Calculated properties

| compound | system | functional | remark | Co 2p3/2 BE (vs. E_F, one-point calibration to experiment) [eV] |
|---|---|---|---|---|
| bare Co(0001) | Co atom (in C11H10Co2O5; bonded to 4 C, and to 4 Co of the surface) of the adsorbed product of the step CCTBA → CO* + C11H10Co2O5* (CCTBA dissociates at its Co-C bond), coverage 1.19 per nm² | PBEsol ΔSCF on r²SCAN+rVV10 geometries | its lab check passed, but had no case like this; its calibration, in a metal, may not carry over; the product may have lower forms; about the mean of a spin-split line; less sure for a transition metal in a compound | 779.00 |
| bare CoSi2(111), ending in a Si-Co-Si trilayer | surface Co atom (bonded to 7 Si, and to I and Ti of the adsorbate; 0.4 Å below the adsorbate-free surface's top heavy atom; one of 2 alike) beside reacted TiI4 (split into I3Ti (on Co and Si) and I (on Co and Si)), coverage 0.91 per nm² | PBEsol ΔSCF on r²SCAN+rVV10 geometries | its lab check passed, but had no case like this; its calibration, in a metal, may not carry over; other products may be lower | 778.49 |